First-principles data

With PBEsol, we obtain for PdNi3Sn4 (Pm, monoclinic) (+3% equibiaxial strain in (100)) a cell volume per atom of 17.2 Å3/atom.
With PBE, we obtain for Cu2InScO4 (P-3m1) (+1.5% biaxial strain in the (11-20) plane) a cell volume per atom of 13.9 Å3/atom.
Calculations on Zr2TiSiO8 (Cmmm, orthorhombic) (-1% strain applied along the [100] axis) with r2SCAN yield a cell volume per atom of 10.9 Å3/atom.
With PET-OMAD-S (machine-learned potential), we obtain for zinc silicon nitride (P3m1, trigonal) (-1% strain applied along the [0001] axis) a cell volume per atom of 10.4 Å3/atom.